## bixbyite indium oxide (space group #206), complex of Sn replacing In and Mg replacing In, charge +1, spin 1/2, on the In site with 6 O at a mean 2.18 Å and the In site with 6 O at a mean 2.19 Å, about C1 symmetry, nucleus: In with 6 O at 2.16 to 2.29 Å, 2.29 Å from the atom with the most spin
HSE06 results
quadrupole coupling eQVzz/h of ¹¹⁵In: 171 MHz
field-gradient asymmetry η: 0.46
net spin on the atom (in its Voronoi cell): -0.005 electrons
net s spin on the atom (in its PAW sphere): -0.002 electrons
net p spin on the atom (in its PAW sphere): -0.004 electrons
net d spin on the atom (in its PAW sphere): -0.001 electrons